DFT results

Compound; Space group; Theory; Result
SnZrSe₃; C2/m; r²SCAN+rVV10; "C44 20.3 GPa; C55 8.6 GPa; C66 13.3 GPa; C15 5.0 GPa; C25 -4.6 GPa; C35 -0.4 GPa"
UV2O6; P-31m; r²SCAN+U; "C11 303 GPa; C12 175 GPa; C13 169 GPa; C33 282 GPa; C44 105 GPa; C15 6.4 GPa"